With DFT-PBEsol, we obtain for a neutral Sb antisite on the Al site in InAlNSb (space group P3m1) (periodic cell with 36 atoms) a density of states within about 0.4 eV of the Fermi level of 0.278 states/eV per atom.

Calculations on RuCuAl$_{4}$ (space group I422) with DFT (LDA) yield a density of states within about 0.4 eV of the Fermi level of 0.507 states/eV per atom.

With PBE+D3, we obtain for KLiAg$_{6}$Se$_{4}$ (space group Cm) a density of states within about 0.4 eV of the Fermi level of 0.063 states/eV per atom.

Calculations on a Si dopant on an Al site in B2 RuAl (space group Pm$\bar{3}$m) (substitution level 1/16) with DFT-PBEsol yield a density of states within about 0.4 eV of the Fermi level of 0.694 states/eV per atom.

Calculations on a neutral Ba-on-Na antisite (site 3 of 3) in KNa4Ba (space group P-6m2) (36-atom cell) with DFT-PBEsol yield a density of states within about 0.4 eV of the Fermi level of 0.798 states/eV per atom.

With LAK, we obtain for PdPtGeSi (space group Pmn2$_{1}$) a density of states within about 0.4 eV of the Fermi level of 0.247 states/eV per atom.

With DFT-PBEsol, we obtain for a neutral Ti vacancy defect in TiH (space group Fm$\bar{3}$m) (periodic cell with 54 atoms) a density of states within about 0.4 eV of the Fermi level of 0.849 states/eV per atom.

With DFT (LDA), we obtain for YPtZn (space group I4mm) a density of states within about 0.4 eV of the Fermi level of 0.409 states/eV per atom.